Crystal; Symmetry; System; Method; Remark; Result
an O vacancy holding one H in amorphous Ga-Zn oxide (Ga:Zn = 5:1); -; -; r2SCAN; "a learned potential made the glass; not checked against measurements; leaves out levels buried in the valence band"; standard deviation over sites of the occupied Kohn-Sham defect level, charge -1 0.27 eV
model native oxide of Mo: a-MoO3, 4.1 OH nm⁻²; -; butylphosphonic acid adsorbed, in-plane cell area 1.46 nm²; transition-state theory on ωB97M-V//r2SCAN+rVV10; "not checked against measurements; one patch of a glass that a learned potential made"; "Arrhenius activation energy of molecular desorption at 250 °C 1.55 eV; log10 of the first-order rate constant for molecular desorption in s⁻¹ at 150 °C 1.6; log10 of the first-order rate constant for molecular desorption in s⁻¹ at 250 °C 5.2; log10 of the first-order rate constant for molecular desorption in s⁻¹ at 350 °C 7.6; log10 of the first-order rate constant for molecular desorption in s⁻¹ at 450 °C 9.3"
(101) surface of α-cristobalite SiO2 with a single-silanol density of 4.9 nm⁻²; -; "N atom (in C8H26N4Zr; bonded to H, 2 C and Zr) of reacted Zr(NMe2)4 (turned into C8H26N4Zr (with H2 from the slab, on O)), coverage = 0.61/nm2"; PBEsol ΔSCF on r2SCAN+rVV10 geometries; "not checked against measurements; other products may be lower"; N 1s binding energy shift with respect to N bound to 2 C and one Zr in gas-phase TDMAZr 2.69 eV
clean (110) surface of RuAl; -; "surface Al atom (bonded to 6 Ru and 4 Al, and to Cl of the adsorbate; level with the adsorbate-free surface's top heavy atom) beside reacted AlMe2Cl (split into C2H6Al (on Ru) and Cl (on Al and Ru)), coverage = 1.00/nm2"; RPBE ΔSCF on r2SCAN+rVV10 geometries; "its lab check passed, but had no case like this; its calibration, in a metal, may not carry over; other products may be lower"; Fermi-referenced Al 2p3/2 XPS binding energy calibrated to a single measured peak 72.46 eV
amorphous oxide with a metal composition of In:Ga:Zn = 2:1:2; -; O atom (neighbours Zn at 1.95 Å (which has 4 O), In at 2.06 Å (5 O), In at 2.16 Å (5 O), In at 2.64 Å (6 O)), defect-free, melt-quenched sample 4; LAK ΔSCF on r2SCAN geometries; "not checked against measurements; a learned potential made the glass"; ΔBE(O 1s) relative to the O mean in the defect-free film 0.15 eV
InAs (F-43m) with Mg on 3.12% of the In sites (5.6×10²⁰ cm⁻³); -; periodic array of neutral dopants, at the undoped r2SCAN+rVV10 lattice, no spin-orbit coupling; HSE06 on r2SCAN geometries; not checked against measurements; "VBM energy of the doped crystal relative to the pristine VBM, after alignment at the host cores 0.044 eV; unfolded spectral weight of the valence band maximum 99 %; Mg character at the top of the valence band 0.2 %; dopant-induced CB edge shift (host-core reference) 0.098 eV; unfolded weight at the conduction band edge E_c 98 %; Mg-projected weight of the conduction-band edge 0.4 %"
rock-salt TiN; Fm-3m; Pd on Ti's site; PBEsol; not checked against measurements; "algebraically smallest eigenvalue of P_ij, the elastic dipole tensor (positive if the crystal expands) 8.0 eV; median of the three elastic dipole tensor eigenvalues (positive when the crystal tends to expand) 8.0 eV; largest principal value of the elastic dipole tensor (positive for lattice expansion) 11.5 eV"
detachment of acac from BH2 in BH2OC(CH3)(CHC(CH3)(O))* on Ru(10-11), with both fragments remaining adsorbed; -; acac: acetylacetonate; harmonic transition-state theory on RPBE//rev-vdW-DF2; -; "log10 of the rate constant of the forward reaction in s⁻¹ at 200 °C 3.1; log10 of the rate constant of the forward reaction in s⁻¹ at 300 °C 4.8; log10 of the rate constant of the forward reaction in s⁻¹ at 400 °C 6.0; log10 of the reverse reaction rate per site in s⁻¹ at unit coverages and 300 °C 2.5; log₁₀ of the surface reaction probability per collision from the gas phase at 300 °C -5.9"
diamond cubic silicon; -; arsenic on a lattice site, defect charge +1, concentration 1e20 cm⁻³, carrier-phonon scattering not included; HSE06 (partly with r2SCAN force constants) + T-matrix and Boltzmann transport; the same calculation in r2SCAN missed its lab check on dopants that give free carriers; "average inverse relaxation time for phonon-defect scattering at 1 THz (force-constant change ΔK only) 0.00076 ns⁻¹; average inverse relaxation time for phonon-defect scattering at 1.5 THz (force-constant change ΔK only) 0.0059 ns⁻¹; average inverse relaxation time for phonon-defect scattering at 2 THz (force-constant change ΔK only) 0.027 ns⁻¹; average inverse relaxation time for phonon-defect scattering at 3 THz (force-constant change ΔK only) 0.29 ns⁻¹; average inverse relaxation time for phonon-defect scattering at 4 THz (force-constant change ΔK only) 3.8 ns⁻¹; average inverse relaxation time for phonon-defect scattering at 6 THz (force-constant change ΔK only) 2.5 ns⁻¹"
wurtzite BeO; P63mc; vacancy of Be next to a vacancy of O, charge -2; r2SCAN; such values missed their lab check; O 1s ΔBE (initial state, defective minus perfect crystal, 3-atom average at 2.2 Å from the defect center) -2.82 eV
GaAl7N8; Cm; Y on Al's site, an ordered alloy, on the 2a site with 4 N neighbours at a mean 1.90 Å; r2SCAN; -; "d_NN(Y–N) at q = +1 2.14 Å; yttrium displacement from the lattice site in the +1 charge state 0.16 Å; d_NN(Y–N) at q = 0 2.16 Å; yttrium displacement from the lattice site in the 0 charge state 0.06 Å"
amorphous oxide with a metal composition of In:Ga:Zn = 4:2:3; -; "Zn atom (neighbours O at 1.98, 2.01, 2.03 and 2.05 Å; nearest metal Zn at 3.14 Å; 2.38 Å from the defect) at interstitial H (charge +1; as a hydroxyl; nearest metals Zn at 2.3 Å, Zn at 2.4 Å, Zn at 2.4 Å, In at 2.5 Å and Ga at 3.0 Å)"; LAK ΔSCF on r2SCAN geometries; "not checked against measurements; a learned potential made the glass; without the cell's charged background, about 0.2 eV higher per unit of positive charge"; ΔBE(Zn 2p) relative to the Zn mean in the defect-free film 0.77 eV
gas-phase reaction Y(OtBu)3 → Y(OH)(OtBu)2 + Me2C=CH2; -; -; transition-state theory on PBE0-D3(BJ); not checked against measurements; "log10 k∞ (s⁻¹) at 200 °C -16.8; log10 k∞ (s⁻¹) at 300 °C -11.5; log10 k∞ (s⁻¹) at 400 °C -7.9"
B2 LaMg; -; structure optimized with r2SCAN; r2SCAN + Boltzmann transport with a constant relaxation time; this method missed its lab check on Hall coefficients for a constant mean free path; ordinary Hall coefficient for ω_cτ ≪ 1 at 295 K (R_H < 0 for electrons) -1.38 ×10⁻¹⁰ m³/C
a-HfO2/a-In2O3 stack; -; "In atom (bonded to 5 O at 2.12 to 2.27 Å; 5.0 Å into the amorphous In2O3 from the interface) in a stack"; HSE06 ΔSCF; "atoms' shifts narrowly missed their lab check; one small model of the interface"; ΔBE(In 3d) vs. the amorphous In2O3 interior mean 0.35 eV
gaseous GeClI⁺; -; doublet, cation of: chloroiodogermylene; ωB97X-D3(BJ); -; "R_Ge–Cl 2.071 Å; R_Ge–I 2.423 Å; Cl–Ge–I interatomic angle 120 deg"
cleavage of the NbCl2–Cl bond in gas-phase NbCl3; -; -; PBE0-D3(BJ)//ωB97X-D3(BJ); not checked against measurements; D_0 4.29 eV
gaseous AsI3; -; name: arsenic triiodide; ωB97M-V without VV10//ωB97X-D3(BJ); -; magnitude of the dipole moment 0.73 D
gas-phase dissociative electron attachment e⁻ + Htriaz → (CH3)2CHNN⁻ (as loosely held pieces) + NHiPr; -; parent molecule: 1,3-diisopropyltriazene; B2GP-PLYP-D3(BJ)//ωB97X-D3(BJ); not checked against measurements; reaction threshold energy from thermochemistry at 0 K 1.21 eV
missing oxygen atom in amorphous In-Ga-Zn oxide with In, Ga and Zn in the atomic ratio 1:4:1; -; number of atoms: 174, sample index: 5; HSE06 + transition-state theory with r2SCAN prefactors; "a learned potential made the glass; not checked against measurements"; "E_a of defect diffusion in charge state +2, 100–400 °C 1.43 eV; log10 of the diffusion pre-exponential factor D_0 in cm²/s, charge state +2, 100 to 400 °C -1.2"
reaction Ir(hfac)(CO)2* + O* → Ir(CO)2* + CF3C(O)2CHC(CF3)O* on Ir(111); -; hfac: hexafluoroacetylacetonate; harmonic transition-state theory on r2SCAN+rVV10//rev-vdW-DF2; "the same calculation in rev-vdW-DF2 missed its lab check on barriers; only an estimate, as no saddle converged"; "common logarithm of the rate constant of the forward reaction in s⁻¹ per site, at 200 °C and unit coverages -9.5; common logarithm of the rate constant of the forward reaction in s⁻¹ per site, at 300 °C and unit coverages -5.3; common logarithm of the rate constant of the forward reaction in s⁻¹ per site, at 400 °C and unit coverages -2.3; log10 of the reverse reaction rate per site in s⁻¹ at unit coverages and 300 °C -2.6"
crystalline silicon (Fd-3m) with 2.3×10²⁰ cm⁻³ of indium impurities occupying 0.463% of the lattice sites; -; non-SOC calculation, ordered array of neutral impurities, host at its undoped r2SCAN lattice constants; r2SCAN; not checked against measurements; "folding-corrected band slope dE/dk at the Fermi surface relative to the undoped band's 0.90; spectral weight of the band crossing E_F after unfolding 73 %; In-projected weight of the band at E_F 6.3 %; percentage contribution of the replaced atom to the undoped band at the Fermi level 0.5 %"
Rh(111) with adsorbed Al(CH3)Cl2; -; -; detailed balance with unit sticking on rev-vdW-DF2; this method missed its lab check on binding energies; "desorption rate constant at 200 °C, log10(k/s⁻¹) -4.1; desorption rate constant at 300 °C, log10(k/s⁻¹) -0.5; desorption rate constant at 400 °C, log10(k/s⁻¹) 2.0"
hexagonal ZrP; P63/mmc; r2SCAN structure; PBEsol + Boltzmann transport with a constant mean free path; not checked against measurements; "transverse ordinary magnetoresistance Δρ/ρ_0 (three-axis mean, B × mean free path = 100 T·nm) 3.7 %; transverse ordinary magnetoresistance Δρ/ρ_0 (three-axis mean, B × mean free path = 1000 T·nm) 94 %; ordinary (orbital) longitudinal magnetoresistance averaged over three axes at a field–mean-free-path product of 100 T nm 2.1 %; ordinary (orbital) longitudinal magnetoresistance averaged over three axes at a field–mean-free-path product of 1000 T nm 35 %"